DFT results

SnScIO6 in P312, ε_biax = +2.4% in the (0001) plane / GGA-PBEsol / lowest optical phonon at the zone centre (negative if imaginary): 60.04 cm⁻¹
Al3PtWTi in Amm2, -2% strain applied along the [010] axis / HISS / volume: 14.8 Å³ per atom
Hg4CdSe3Te2 in Imm2, ε_biax = +1.6% in the (001) plane / r²SCAN+rVV10 / volume: 31.3 Å³ per atom
SnCo2Y in Fm-3m / r²SCAN+rVV10 / volume: 16.3 Å³ per atom
NaPS in P21/m / SCAN / volume: 22.1 Å³ per atom
LuScGe2O7 in C2, on the lattice of LaScGe2O7 / GGA-PBEsol / calculated smallest direct gap: 3.550 eV
CuYLaGe in Amm2 / HSE / volume: 24.9 Å³ per atom
TaLi7O6 in R3, +2.4% strain along [0001], no Poisson relaxation / r²SCAN50+SOC / calculated smallest direct gap: 9.649 eV
La2RuZn3 in R-3m / SevenNet-0 (machine-learned potential) (remark: doubtful: it relaxed to a cell whose proportions differ from the given one's by over 8%) / bulk modulus: 79 GPa
ZnPd2Ni in Fm-3m / optB88-vdW / net magnetic moment: 0.14 μB per atom
InGaS2 in R3m, -2% biaxial strain in the (0001) plane / DFT-LDA / energy relative to the unstrained cell: 7.381 meV/atom / mean in-plane stress, positive in tension: -2.604 GPa
TaHfMo2P4 in Pmm2 / mBEEF / formation energy: -0.79 eV per atom